Q: What does PBEsol+SOC give for MnGeCl4 in C2/m?
A: The calculated band gap is 1.86 eV.

Task: estimate the HSE result for Bi2Ni2CeLa in P-4m2, tetragonal.
Answer: total magnetic moment per atom 0.17 μB/atom